Simulation summary

optB88-vdW//rev-vdW-DF2 gives Mo(N(CH3)2)4 adsorbed on Mo(321) (remark: the same calculation in rev-vdW-DF2 missed its lab check on binding energies; some starts fell apart, so it may be short-lived) a harmonic free energy of adsorption at 10 Pa (200 °C) of -2.52 eV, a harmonic free energy of adsorption at 10 Pa (300 °C) of -2.15 eV and a harmonic free energy of adsorption at 10 Pa (400 °C) of -1.79 eV.